First-principles data

Formula	Space group	Case	Functional	Remark	Result
gas-phase reaction BBr₃ + PH₃ → BBr₂PH₂ + HBr	-	-	transition-state theory with Eckart tunneling on r²SCAN-D4//ωB97X-D3(BJ)	the same calculation in ωB97M-V missed its lab check on rates	log10 of the rate constant in cm³ molecule⁻¹ s⁻¹ (100 °C, high-pressure limit) -25.0; log10 of the rate constant in cm³ molecule⁻¹ s⁻¹ (200 °C, high-pressure limit) -22.5; log10 of the rate constant in cm³ molecule⁻¹ s⁻¹ (300 °C, high-pressure limit) -20.8; log10 of the rate constant in cm³ molecule⁻¹ s⁻¹ (400 °C, high-pressure limit) -19.5
amorphous mixed oxide of indium, gallium and zinc in the atomic proportions 4:1:1	-	In atom (bonded to 5 O; 3.03 Å from the defect) at interstitial H (charge -1; as a hydroxyl; nearest metals Zn at 2.3 Å, In at 2.6 Å, In at 2.6 Å, Zn at 2.9 Å and In at 3.0 Å)	r²SCAN	such values missed their lab check, which had only other elements; a learned potential made the glass; it may ionize in a larger cell; metals trap two of the electrons, and in HSE06 such forms are almost never as stable as charge +1	quadrupole coupling C_Q of ¹¹⁵In 412 MHz; field-gradient asymmetry η 0.24
surface obtained by adding 4.8 H atoms per nm² to bare Mo(110)	-	recoil ejection of MoH from the surface, kick along the outward normal to the group MoH as a whole with ligands that it shared with its neighbours, which has 10 Mo-Mo, 1 Mo-H and 2 H-Mo bonds to the surface and whose Mo lies 1.10 Å below the highest atom, 0.84 nm² cell at 0 K, one trajectory after a recoil of 7.958 eV, the departing fragment being the kicked atoms with any ligands that hung on them, less any that have broken away	r²SCAN molecular dynamics	-	greatest force pulling the departing fragment back 3.06 eV/Å; rise of the departing fragment at the greatest force 0.54 Å
diamond cubic silicon	Fd3̄m, no. 227	complex of oxygen in an interstitial position and substitutional sulfur, net spin 1 μB at charge +1 and 0 μB at charge 0, in a metastable form at charge 0	HSE	such values missed their lab check	relaxation energy (charge +1, from the geometry of charge 0) 0.04 eV; Huang Rhys factor (charge +1, from the geometry of charge 0) 1.5; effective phonon energy (charge +1, along the +1/0 configuration coordinate) 25 meV; relaxation energy (charge 0, from the geometry of charge +1) 0.03 eV; Huang Rhys factor (charge 0, from the geometry of charge +1) 1.4; effective phonon energy (charge 0, along the +1/0 configuration coordinate) 21 meV
α-quartz SiO2	P3221	Al on Si's site next to Sn on Si's site, net spin 1 μB at charge 0 and 0 μB at charge -1	HSE	the pair isn't bound at some charges; such barriers missed their lab check, and real ones can be far lower	Marcus capture barrier (hole capture at charge -1) 0.04 eV
N-decorated O vacancy near the interface of amorphous HfO₂ on amorphous SiO₂	-	2.7 Å into the amorphous HfO2 from interface 1	r²SCAN	one site in one model; shallow levels aren't counted; the passivant doesn't stay bonded at the defect; the defect moves or rebonds away from this site; includes a wider rearrangement of the stack; a more oxidized form may be more stable	stable charge with the Fermi level at the VBM of amorphous HfO2 5 e; stable charge with the Fermi level at the CBM of amorphous HfO2 -1 e
a-GeS₂	-	one Ne atom, at one cell's lowest site, centred 3.21 Å from the nearest atom of the undisturbed glass, closest contact Ne to S 3.21 Å	PBE0-D3(BJ) on r²SCAN+rVV10 geometries	not checked against measurements; a learned potential made the glass	solution energy (from the free gas, negative if bound) -0.06 eV
wurtzite GaN	P63mc	interstitial Cl, charge +1, no free-carrier scattering, 1e20 defects/cm³, averaged over directions	PBEsol (partly with r²SCAN force constants) + T-matrix and Boltzmann transport	the same calculation in r2SCAN missed its lab check on dopants that give free carriers; the defect's scattering is probably a little low	lattice thermal conductivity at 200 K 93.3 W/(m K); lattice thermal conductivity at 400 K 59.7 W/(m K); lattice thermal conductivity at 600 K 45.8 W/(m K)
gas-phase protolysis Cu(acac)2 + H2O2 → Cu(acac)(OOH) + Hacac	-	Hacac: acetylacetone (enol), acac: acetylacetonate	collision-limit rate theory on PBE0-D3(BJ)//ωB97X-D3(BJ)	the same calculation in ωB97M-V missed its lab check on rates; no saddle was found, and the real rate may be far lower	log10 of an upper bound on the rate constant in cm³ molecule⁻¹ s⁻¹ (100 °C, high-pressure limit) -18.1; log10 of an upper bound on the rate constant in cm³ molecule⁻¹ s⁻¹ (200 °C, high-pressure limit) -15.8; log10 of an upper bound on the rate constant in cm³ molecule⁻¹ s⁻¹ (300 °C, high-pressure limit) -14.3; log10 of an upper bound on the rate constant in cm³ molecule⁻¹ s⁻¹ (400 °C, high-pressure limit) -13.3
a-InGaZnO₄ terminated by OH at an areal density of 6.9 nm⁻²	-	band of the bend of OH bonded to Hf and In (the lower in wavenumber of 2 such; one mode per cell) at the reacting site after the step O-HfCl3* + H2O → O-HfCl2(OH)* + HCl (earlier: HfCl4 binds at O-H and loses Cl as HCl), 1.2 nm² cell	r²SCAN+rVV10	one small patch, and a learned potential made the glass; other bonds also changed, which the equation doesn't show; the product may have lower forms; less sure, as it couples to atoms that were held	share of the named motion in the band 44 %
surface reaction SiH₄(ads) + F(ads) → SiH₃(ads) + HF(ads) on Ir(211) bearing 12.8 preadsorbed F per nm²	-	1.09 nm² cell	harmonic transition-state theory on r²SCAN+rVV10//rev-vdW-DF2	the same calculation in rev-vdW-DF2 missed its lab check on clean surfaces' barriers; the layer rearranges into a higher form than its reference, and a lower one may exist; an adsorbed state may be short-lived; a pose with a barely broken bond is lower; the products may have a lower form, or attract	log10 of the backward rate constant in s⁻¹ (300 °C, per site at unit coverages) -1.0
free-standing wz-ZnO(0001) (bulk space group P6_3mc, thickness of 6 cation layers)	-	2×2 cell, with 3 × (Cl⁻ added on the positive face and H⁺ added on the negative face) per 36 Å² cell	r²SCAN on r²SCAN+rVV10 geometries	not checked against measurements; unsure, as the film's gap is nearly or fully closed in r2SCAN+rVV10; includes the effect of the field from its faces' net charge; the bare film is only metastable	energy change from the bare film (per pair of charges put on the faces, taking up HCl, negative if favorable) -2.171 eV
reaction Ru(C2H5)Cp(CO)2* + O* → Ru(cyclo[CCHCHCHCH])(C2H5)(CO)2* + OH* on Ru(10-11)	-	-	harmonic transition-state theory on optB88-vdW//rev-vdW-DF2	the same calculation in rev-vdW-DF2 missed its lab check on barriers; a ligand is bound by another atom than usual; an adsorbate's ring lies on the surface, and has nearly left its metal	log10 of the backward rate constant in s⁻¹ (300 °C, per site at unit coverages) -2.9
amorphous In-Zn oxide (In:Zn = 1:2)	-	O atom (bonded to 1 In and 3 Zn; to 2 In and 2 Zn without the defect; 2.45 Å from the defect) at an O vacancy holding two H (charge +2; as one H on metal and a hydroxyl; the missing O was bonded to 1 In and 3 Zn; nearest metals Zn at 1.9 Å, Zn at 2.0 Å, In at 2.2 Å, Zn at 2.2 Å and Zn at 2.8 Å)	HSE06 on r²SCAN geometries	such values missed their lab check; a learned potential made the glass	quadrupole coupling C_Q of ¹⁷O -2.35 MHz
Ru/o-ZrO₂/Ru stack in short circuit ((001)-oriented Pca2_1 film, (0001)-oriented metal)	-	8 cation planes thick, hcp Ru strained to fit the film, abrupt single-domain model, polarization counted from cubic fluorite, polarized from bottom to top, with one O moved from the film's outermost layer into the electrode at the top interface, one per 80 Å², neutral cell	r²SCAN+rVV10	not checked against measurements; the electrode is strained by up to 5.5%	distance from the emptied site to the nearest Zr (after relaxation) 1.99 Å; distance from the emptied site to the nearest Ru (after relaxation) 2.31 Å; distance from the emptied site to the nearest O (after relaxation) 2.04 Å; distance from the moved O to the nearest Ru (after relaxation) 1.90 Å
adatom of oxygen on the RhAl(110) surface terminated by a mixed aluminum–rhodium layer	-	1.3 O atoms/nm², most stable site	r²SCAN+rVV10 on rescaled rev-vdW-DF2 geometries	the same calculation in rev-vdW-DF2 missed its lab check on pure metals	adsorption energy (O taken from gaseous H2O minus H2, negative if exothermic) -0.68 eV
β-gallium(III) oxide	-	bromine dopant on an oxygen site, threefold (two octahedral Ga neighbors) O site, charge +1, no free-carrier scattering, 1e20 defects/cm³, 300 K, relaxation-time approximation	r²SCAN + T-matrix and Boltzmann transport	this method missed its lab check on dopants that give free carriers; the defect's scattering is probably a little low	phonon frequency (below which 50% of the heat is carried) 2.0 THz; phonon mean free path (below which 50% of the heat is carried) 78 nm
reaction Al(C2H5)2(EtCp)* → Al(C2H5)(EtCp)* + C2H5* on Al-terminated Ni2Al3(10-11)	-	-	harmonic transition-state theory on optB88-vdW//rev-vdW-DF2	the same calculation in rev-vdW-DF2 missed its lab check on barriers; an adsorbate's ring lies on the surface, and has nearly left its metal	log10 of the forward rate constant in s⁻¹ (200 °C) 4.5; log10 of the forward rate constant in s⁻¹ (300 °C) 5.8; log10 of the forward rate constant in s⁻¹ (400 °C) 6.7; log10 of the backward rate constant in s⁻¹ (300 °C, per site at unit coverages) 1.4
amorphous mixed oxide of indium, gallium and zinc in the atomic proportions 5:1:6	-	O atom (neighbours Zn at 1.98 Å (which has 5 O), In at 2.01 Å (4 O), In at 2.04 Å (4 O); 3.12 Å from the defect) at an O vacancy holding one H (charge +1; as H on metal; the missing O was bonded to 2 In and 1 Ga; nearest metals Ga at 1.8 Å, In at 2.5 Å, In at 2.5 Å, Zn at 3.2 Å and In at 3.6 Å)	r²SCAN	such values missed their lab check; a learned potential made the glass	quadrupole coupling C_Q of ¹⁷O 6.44 MHz; field-gradient asymmetry η 0.40
CNH on Al/Ru-terminated RuAl(110)	-	-	rev-vdW-DF2	-	net Bader charge on the adsorbate -0.58 e; work function change on adsorption (one adsorbate per 1.01 nm²) -0.44 eV; highest harmonic wavenumber of the adsorbate 3453 cm-1
aqueous-phase scission of the indium–phosphorus bond in In(OH)₂(H₂O)-PH₂ (a molecular model for InP) by the OH⁻ ion	-	4 further explicit waters, etchant at 1 mol/L, hydrolysis	PBE0-D3(BJ)/SMD//B3LYP-D4	this method missed its lab check; the metal has fewer neighbors than in many solids, so may react far more easily than its film; the metal may hold too few waters; ωB97M-V's barriers on metals are below measured ones	Gibbs energy barrier at 25 °C (largest rise from the reactants or any minimum reached first) 108.1 kJ/mol; log10 of the Eyring rate per bond in s⁻¹ (25 °C, 1 mol/L of etchant) -6.1
Mo(110)/a-SiO₂/Mo(110) MIM structure with 1.8 added oxygen atoms per nm²	-	O atom (bonded to 2 Si at 1.62 Å and 1 La at 2.91 Å; bonded to the added La; 3.8 Å into the amorphous SiO2 from the electrode's outer plane) at La on Mo's site (1.6 Å into the amorphous SiO2 from the electrode's outer plane) in a stack	LAK ΔSCF on r²SCAN geometries	atoms' shifts narrowly missed their lab check; one small model of the interface; the stack has a lower, rebuilt form; includes a wider rearrangement of the stack; atoms move off their sites; the oxide's binding energies are probably too high	core-level O 1s binding energy (from the Fermi level, calibrated to one measured line) 533.15 eV
monoclinic ZrO2	P21/c	Ga on Zr's site next to Y on Zr's site, charge -2, atom: Ga with 6 O at 1.91 to 2.18 Å, part of the defect	r²SCAN	-	Bader charge of Ga (ground state) 1.99 e
fluorinated Y₂O₃(111) surface of the bixbyite phase at a F coverage of 3.1 nm⁻²	-	ligand transfer F* + AlCl(CH3)2 → CH3* + AlFCl(CH3), which hands CH3 to a top Y atom (originally bonded to 3 O and 3 F), 1.94 nm² cell	rev-vdW-DF2//r²SCAN+rVV10	r2SCAN+rVV10 missed its lab check on barriers; no saddle was found; the ligand ends on another atom; the reagent may bind far more strongly at the surface's O	activation barrier (from the adsorbed state) 2.94 eV
(001)-oriented tetragonal SrTiO₃ with a clean TiO₂-terminated surface	-	etch step *OH + *OH → *O + H2O(g) (H2O forming from OH and a neighbouring OH; once the site has reacted with 2 HCl), 1.21 nm² cell	transition-state theory on ωB97M-V//r²SCAN+rVV10	not checked against measurements; the initial surface may have a lower form; the products lie above the transition state	log10 of the rate constant of crossing the barrier in s⁻¹ (25 °C) -2.8; log10 of the rate constant of crossing the barrier in s⁻¹ (250 °C) 3.9; log10 of the rate constant of crossing the barrier in s⁻¹ (600 °C) 7.5
second transition state in the aqueous cleavage of the Si-H bond of Si(SiH3)3-H (a cluster model of silicon) by HF2⁻	-	2 further explicit waters, etchant at 1 mol/L, associative path; at this point: Si-H breaks and H transfer	ωB97M-V/SMD//B3LYP-D4	-	Si-H Wiberg bond order (bond to the leaving group) 0.62; intrinsic atomic orbital charge on the central Si 0.36 e; intrinsic atomic orbital charge on the leaving H -0.31 e
monoclinic Ga₂O₃ (β phase, C2/m) with a substitutional P density of 6.3×10²⁰/cm³ (1.67% of the Ga lattice sites)	-	periodic array of neutral dopants, site beside 4 O, at the undoped r2SCAN lattice, site symmetry m, no spin-orbit coupling	r²SCAN	the same calculation in HSE06 missed its lab check	optical effective mass along a (undoped host with as many electrons in rigid bands) 0.470 m_e; optical effective mass along b (undoped host with as many electrons in rigid bands) 0.454 m_e; optical effective mass normal to a and b (undoped host with as many electrons in rigid bands) 0.448 m_e
uncoated NiAl(110) substrate	-	ordered monolayer of the phosphonic acid C11H25O4P (R-PO(OH)2 → RPO3H* + ½ H2, R = 11-hydroxyundecyl), 4.33 molecules per nm², 1 per cell	rev-vdW-DF2	not checked against measurements	reaction energy per molecule (from the uncoated surface and the gas, negative if favourable) -3.29 eV; reaction energy per area (from the uncoated surface and the gas, negative if favourable) -14.3 eV/nm²; work function of the uncoated surface 4.95 eV
ordered Hf₀.₅Zr₀.₅O₂	Pc, no. 7	complex of an yttrium dopant on a hafnium site and a titanium dopant on a hafnium site, polar orthorhombic phase, Hf and Zr in alternate (001) planes, charge 0, spin 1/2, about C1 symmetry	DD-PBE0 on HSE06 geometries	a lower, rearranged state exists	net spin on all the Hf atoms -0.01 electrons; net spin on all the O atoms 1.05 electrons; net spin on all the Ti atoms -0.04 electrons; net spin on all the Y atoms 0.00 electrons; net spin on all the Zr atoms -0.01 electrons
SiH adsorbate on Si-terminated Mo₃Si(110) bearing 5.9 O atoms nm⁻²	-	1.35 nm² cell	r²SCAN+rVV10//rev-vdW-DF2	the same calculation in rev-vdW-DF2 missed its lab check on clean surfaces	formation energy (against SiH4(g) and H2(g)) -0.64 eV
zincblende indium phosphide	-	gallium dopant on a phosphorus site, charge +3, spin 1/2, about Cs symmetry, nucleus: In with 3 P at 2.51 to 2.56 Å and 1 Ga at 2.78 Å, 2.78 Å from the atom with the most spin, mean of 2 alike	HSE	this charge is never the stable one; the isotropic part lacks core polarization	principal ¹¹⁵In hyperfine value (smallest in size) 189 MHz; principal ¹¹⁵In hyperfine value (middle in size) 194 MHz; principal ¹¹⁵In hyperfine value (largest in size) 391 MHz
Cr at the Σ3 (111)[1-10] symmetric tilt grain boundary in fcc Cu	-	substituting for Cu on the boundary plane, one solute atom per 0.66 nm²	r²SCAN	this method missed its lab check	segregation energy from a substitutional site in bulk Cu (negative if bound) 0.03 eV